Simulation summary

initially bare wurtzite ZnO(10-10), after adsorbing 3.0 HF per nm², 1.34 nm² cell / r²SCAN+rVV10 (remark: from a provisional projection) / initial mean ICOHP of intact O–Zn backbonds, surface O later bonded to 1 added H: -2.56 eV / mean ICOHP of the intact O–Zn back bonds after modification, for surface O bonded to 1 added H: -1.82 eV